First-principles data

PBEsol predicts that a (110) slab of CdSiBi2 (space group I-42d, no. 122) (4.6 Å film) has a conduction band minimum below the vacuum level of 4.19 eV. PW91 gives a (110) slab of CsKTe3 (space group Cmc2_1, no. 36) (13.9 Å film) (remark: doubtful: it includes the strain energy of another functional's geometry) a surface energy σ of 0.17 J m-2. PBE predicts that neutral antisite Zn on the P sublattice (Zn_P) in chalcopyrite ZnSiP2 (space group I-42d, no. 122) (32-atom cell) (remark: doubtful) has a total magnetic moment per cell of 0.101 μ_B and a maximum atom-resolved spin moment of 0.006 μ_B. r2SCAN predicts that a (11-20) slab of TaSiC2 (space group R3m, no. 160) (4.8 Å film) (remark: doubtful: it includes the strain energy of another functional's geometry) has a surface energy σ of 2.04 J m-2. PBEsol gives a (001) slab of MoPt2 (space group Immm, no. 71) (16.5 Å film) a work function of 5.54 eV. PBEsol gives a (001) slab of CuP2 (space group P2_1/c, no. 14) (13.7 Å film) a conduction band minimum below the vacuum level of 5.18 eV. r2SCAN+D3(BJ) gives a sheet of InTe a valence band maximum below the vacuum level of 5.68 eV. r2SCAN+rVV10 predicts that HgPSe3 (space group C2/c, no. 15) has a calculated direct band gap of 1.440 eV. PET-OMat-S (machine-learned potential) predicts that MgCd2ZnTe3S (space group P1, no. 1) has a volume per atom of 31.2 Å3/atom. vdW-DF-C09 predicts that a (100) slab of Ni2MnGa (space group I4/mmm, no. 139) (5.6 Å film) has a net magnetic moment μ of 1.05 μB per atom. PBEsol gives Fe on the Mo site (Fe_Mo) in ordered W0.5Mo0.5Si2 (space group C2/m, no. 12) (25% Fe) a density of states within about 0.4 eV of the Fermi energy of 0.172 states/eV per atom, a spin polarisation near the Fermi level of 4.91 %, a total magnetic moment per cell of 1.218 μ_B and a maximum atom-resolved spin moment of 1.137 μ_B. PBEsol gives ordered Zr0.5Ti0.5Si (space group Pmn2_1, no. 31) a volume per atom of 15.9 Å3/atom. r2SCAN predicts that a (100) slab of TiCoNiSi6 (space group I4mm, no. 107) (5.4 Å film) has a density of states within about 0.2 eV of the Fermi energy of 0.438 states/eV per atom. PBEsol gives Nb2SC MAX phase (space group P6_3/mmc, no. 194) an E_f of -0.95 eV per atom. PBE predicts that Li on the Mg site (Li_Mg) in MgScB4 (space group Pmmm, no. 47) (1 in 4) (remark: doubtful: it includes the strain energy of another functional's geometry) has a substitutional energy of 0.35 eV. PBEsol gives a neutral native O interstitial (O_i) in CrBO3 (space group R-3c, no. 167) (40-atom cell) a total magnetic moment per cell of 24 μ_B and a maximum atom-resolved spin moment of 2.837 μ_B. PET-MAD-S 1.6+D3(BJ) (machine-learned potential) predicts that Sc3AlIn2N6 (space group Cm, no. 8) has a bulk modulus B0 of 208 GPa. PBE predicts that a (010) slab of MoPt2-type VPt2 (9.6 Å film) has an average nearest-neighbor distance ⟨dNN⟩ of 2.655 Å, a height difference between the highest and lowest nuclei in the film of 7.667 Å and a shortest interatomic contact of 2.605 Å. PBEsol gives a neutral vacancy on the Ni sublattice (V_Ni) in NiCuZn2 (space group Pmmm, no. 47) (32-atom cell) an average nearest-neighbor outward relaxation at the defect site of -0.014 Å and a maximum atomic displacement in the host lattice of 0.054 Å. SevenNet-0 (machine-learned potential) predicts that ordered Sc0.5In0.5N (space group Pmmn, no. 59) has a volume per atom of 12.2 Å3/atom. PBE gives Mg on the Mn site (Mg_Mn) (site 2 of 2) in Li2Mn3NbO8 (space group C2/m, no. 12) (1 in 6) (remark: doubtful) a lattice parameter a of 10.15 Å and a c lattice constant of 6.103 Å. PBEsol gives a (110) slab of HfMoN2O2 (space group C2/m, no. 12) (7.5 Å film) a conduction band minimum below the vacuum level of 4.87 eV. HSE06@PBE gives a (10-10) slab of 2H-SiC (8.0 Å film, hydrogen-capped) a calculated band-gap energy of 3.99 eV. Experiment gives bulk SiC (2H, P63mc) a band gap of 3.33 eV (indirect). PET-MAD-S 1.6 (machine-learned potential) gives B2 RhAl a volume per atom of 13.2 Å3/atom.